Simulation summary

1. monoclinic zirconium oxide (space group P2₁/c, No. 14), N_O-Y_Zr complex, charge +1, spin 1/2, on the O site with 3 Zr at a mean 2.09 Å, about C1 symmetry, nucleus: Zr with 6 O at 2.07 to 2.28 Å and 1 N at 2.28 Å, 2.28 Å from the atom with the most spin: PBEsol on HSE06 geometries (remark: the isotropic part is numerically unsure by about 3 MHz; the isotropic part lacks core polarization) isotropic component of the ⁹¹Zr hyperfine tensor 7.70 MHz
2. hafnium zirconate (space group Pc, No. 7), La_Zr-V_O complex, polar orthorhombic phase, Hf and Zr in alternate (001) planes, charge 0, spin 1/2, on the O site with 1 Hf and 2 Zr at a mean 2.11 Å, about C1 symmetry, nucleus: Zr with 6 O at 2.02 to 2.24 Å, 3.58 Å from the atom with the most spin: HSE06 (remark: the isotropic part is numerically unsure by about 3 MHz; the isotropic part lacks core polarization) isotropic component of the ⁹¹Zr hyperfine tensor -38.6 MHz